DFT results

Within r2SCAN, the barium calcium molybdenum oxide BaCaMo$_2$O$_8$ (space group I-4) is found to have an energy of mixing from BaMoO4 and CaMoO4 in the I41/a structure of 33.57 meV/atom.